second intermediate along the pathway by which NH3 breaks the Ge–O bond of Ge(OH)3-OGe(OH)3 (a cluster representing GeO2) in water, 3 further explicit waters, etchant at 1 mol/L, associative path; at this point: adduct by B3LYP-D4/C-PCM => Ge-O distance (bond to the leaving group) 1.858 Å, Ge-N distance (new bond) 2.052 Å, angle between the new bond and the bond to the leaving group 85 degrees
4H-SiC, P_Si-N_i pair, 4H polytype, charge +1, spin 1/2, on the quasi-cubic site of Si, about C1 symmetry, nucleus: C with 1 N at 1.36 Å, 1 P at 1.73 Å and 1 Si at 1.82 Å, with the most spin by r2SCAN on HSE06 geometries => net spin on the atom (in its Voronoi cell) 0.658 electrons